Compound	Space group	Method	Result
Cs2ZrBr5Cl	Cm	PET-OMAD-S (machine-learned potential)	G_VRH 5.57 GPa; E_VRH 14.36 GPa; maximum phonon frequency at Γ (simulation cell) 291.1 cm-1; ΔE_mix vs. P-3m1 Cs2ZrCl6 and P-3m1 Cs2ZrBr6 1.563 meV per atom; Poisson's ratio νH in the Hill approximation 0.289; polycrystalline longitudinal elastic wave velocity vl 2.089 km/s
ordered Cd0.2Zn0.8O	C2/m	MACE-MPA-0 (machine-learned potential)	G_VRH 52.17 GPa; E_VRH 140.7 GPa; Poisson's ratio νH in the Hill approximation 0.349; polycrystalline longitudinal elastic wave velocity vl 5.687 km/s; transverse sound velocity vt of the polycrystalline aggregate 2.742 km/s; elastic Debye temperature θD 414.3 K
Sr2SCl2	P-3m1	rev-vdW-DF2	G_VRH 12.96 GPa; E_VRH 33.28 GPa; C11 62.68 GPa; C12 26.12 GPa; C13 25.19 GPa
TaNbCu3Ti3	P4mm	PET-OMAD-S (machine-learned potential)	G_VRH 29.16 GPa; E_VRH 81.81 GPa; C11 146.5 GPa; C12 134.2 GPa; C13 132.7 GPa; C33 182.6 GPa
HfTi2Te3H6	Cm	PET-MAD-S 1.6 (machine-learned potential)	G_VRH 34.27 GPa; E_VRH 88.41 GPa; maximum phonon frequency at Γ (simulation cell) 1334 cm-1; ΔE_mix vs. R3m HfTeH2 and R3m TiTeH2 2.525 meV per atom; Poisson's ratio νH in the Hill approximation 0.290; polycrystalline longitudinal elastic wave velocity vl 4.061 km/s
In4BAs5	R3m	PET-OMat-S (machine-learned potential)	G_VRH 21.88 GPa; E_VRH 57.78 GPa; C11 75.56 GPa; C12 44.51 GPa; C13 32.66 GPa; C33 115.5 GPa
TiNbGeC	P-6m2	PET-OMat-S (machine-learned potential)	G_VRH 105.4 GPa; E_VRH 262.9 GPa; C11 288.6 GPa; C12 107.7 GPa; C13 115.3 GPa; C33 306.4 GPa
MgZn4S3Se2	R3m	PET-OMAD-S (machine-learned potential)	G_VRH 26.78 GPa; E_VRH 70.72 GPa; C11 104.7 GPa; C12 50.43 GPa; C13 39.34 GPa; C33 123.1 GPa